Calculated properties

formula  method  valence band offset of the film with respect to the substrate [eV]  conduction band offset of the film with respect to the substrate [eV]
tetragonal WO$_{3}$(001) with a scheelite-type CaZnF$_{4}$(001) overlayer  r²SCAN+rVV10 with HSE06 band edges  -1.10  5.06